DFT results

DFT-PBEsol gives NiK2Sr2O2Se2 in I4/mmm, No. 139 a density of states within about 0.2 eV of the Fermi level of 0.515 states/eV per atom, a spin polarisation near the Fermi level of -78.96 %, a shear modulus (Hill average) of 20.41 GPa, a Young's modulus (Hill average) of 54.48 GPa, an elastic constant C11 of 72.16 GPa and an elastic constant C12 of 59.95 GPa.
r2SCAN+rVV10 gives ordered PbS0.5Se0.5 in I-42d, No. 122 (remark: doubtful) a mean electron effective mass of 0.46 electron masses.
DFT-r2SCAN predicts that Ga2PdSc3 in P4/mmm, No. 123 has a formation energy of -0.8 eV per atom.
DFT-r2SCAN predicts that BeZn4Se2Te3 in Cm has a volume of 25 Å³ per atom.